* GaAl₄Sb₅ (#44), Si at the Ga position (Si_Ga): r2SCAN+rVV10 with HSE06 band edges (-1/+1) transition level above the valence band 1.38 eV, (-1/+1) transition level below the conduction band 0.22 eV
* Ag2Ga2SeS3 (C2), Se vacancy: HSE06 hybrid DFT (0/+2) transition level above the valence band 0.93 eV, (0/+2) transition level below the conduction band 1.10 eV, (-1/0) acceptor level above the valence band 1.52 eV, (-1/0) acceptor level below the conduction band 0.51 eV, (-2/-1) double acceptor level above the valence band 1.97 eV, (-2/-1) double acceptor level below the conduction band 0.06 eV
* Y₃CuGeSe₇ (#173), Mg at the Cu position (Mg_Cu): r2SCAN with HSE06 band edges (0/+1) donor level above the valence band 2.04 eV, (0/+1) donor level below the conduction band 0.02 eV
* m-ZrO₂, N at the O position adjacent to Hf at the Zr position (N_O–Hf_Zr): HSE06 hybrid DFT (+2/+4) transition level above the valence band 1.47 eV, (+2/+4) transition level below the conduction band 3.74 eV, (-1/+2) transition level above the valence band 1.82 eV, (-1/+2) transition level below the conduction band 3.38 eV
* Li2In2SiSe6 (Cc), Se vacancy, site 4a at 0.2 0.26 0.06: DD-RSH-CAM (remark: further charges may be stable) (0/+2) transition level above the valence band 1.25 eV, (0/+2) transition level below the conduction band 1.74 eV
* BaMgO₂ (#129), Cl at the O position (Cl_O), site 2c at 0.25 0.25 0.66: r2SCAN with HSE06 band edges (0/+1) donor level above the valence band 4.17 eV, (0/+1) donor level below the conduction band 0.02 eV
* tetragonal Al₂S₃, H in an interstitial position (Hᵢ): HSE06 hybrid DFT (-1/+1) transition level above the valence band 2.07 eV, (-1/+1) transition level below the conduction band 0.52 eV
* chalcopyrite CuAlS2 (I-42d), Mn on Cu's site: DD-RSH-CAM (0/+1) donor level above the valence band 3.75 eV, (0/+1) donor level below the conduction band 0.20 eV